DFT-PBEsol run on Pb₂CdS₃ [P-3m1, no. 164] finished: volume = 23.6 Å³/atom